DFT results

At the r2SCAN+U level, BaNi2(AsO4)2 in R-3 shows a Néel temperature of 13 K, a TMF of 28 K, a ΘCW of -6.6 K, a magnon bandwidth of 9.2 meV and a largest spin-wave velocity of 3.5 km s⁻¹. In experiments on it, the Néel temperature is 18.7 K (elastic neutron scattering). According to r²SCAN, orthorhombic Li6CdIn intermetallic in Amm2, #38 has a formation energy per atom of -0.22 eV atom⁻¹. At the r²SCAN level, tetragonal TiRh2Ir intermetallic in P4/mmm, #123 shows a calculated band-gap energy (incl. SOC) of 0.00 eV. According to r²SCAN, orthorhombic rhodium copper boride (Rh2CuB) in Cmcm, #63 has a (ρλ)_max (worst transport axis) of 13.8 ×10⁻¹⁶ Ω m².